DFT results

* LiCaO (P4/nmm, #129), (210) slab: r²SCAN work function 2.4 eV
* LaWB4 (Pbam, #55), (100) slab: r²SCAN work function 3.6 eV
* DyNiB4 (Pbam, #55), (211) slab, spin-restricted: r²SCAN work function 3.9 eV
* KGa5SnP6 (P3m1, #156), (11-20) slab: r²SCAN work function 4.6 eV
* Li2Ti3Sb3 (P63/mcm), (10-11) surface: r²SCAN work function 4.2 eV
* Ta3W2B (Cmcm, #63), (131) slab: r²SCAN work function 4.5 eV
* LiRhCuSb (P4/nmm), (103) surface: GGA-PBEsol work function 3.9 eV
* HfTaP2 (P63/mmc), (10-10) surface: r²SCAN work function 3.8 eV
* Ta3Re (P4/mmm, #123), (110) slab: r²SCAN work function 4.7 eV
* Ge4Re3Te3 (Im-3m, #229), (211) slab: r²SCAN+rVV10 work function 4.7 eV
* CaMnB4 (Cmmm), (010) surface: r²SCAN work function 3.1 eV
* Sr21Nd6O26 (I4/mmm), (001) surface: r²SCAN work function 3.0 eV
* LiDy2Rh (Fm-3m, #225), (111) slab: GGA-PBEsol work function 2.8 eV
* W3N (R-3c, #167), (0001) slab: r²SCAN work function 5.0 eV
* Ba4SrO4 (R-3m, #166), (0001) slab: r²SCAN work function 3.4 eV
* Dy3PbC (Pm-3m, #221), (210) slab: r²SCAN work function 3.2 eV
* TaNbC2 (P6_3/mmc, #194), (10-10) slab: r²SCAN work function 3.5 eV
* PbLaBi3Nb2O11Te (P2_1/m, #11), (001) slab: r²SCAN work function 5.9 eV
* L21 Cu2HfAl, (110) slab: GGA-PBEsol work function 4.5 eV
* Y6Al2C (Fm-3m, #225), (111) slab: r²SCAN work function 3.6 eV
* Ti2W3Re2Os (R-3m, #166), (02-21) slab: r²SCAN work function 4.0 eV
* Zr6Al2N (Fm-3m, #225), (311) slab: r²SCAN work function 3.6 eV
* GeSb2 (P-3m1, #164), (0001) slab: r²SCAN+rVV10 work function 4.8 eV
* CuIrTe2 (P-3m1, #164), (10-12) slab: GGA-PBEsol work function 4.7 eV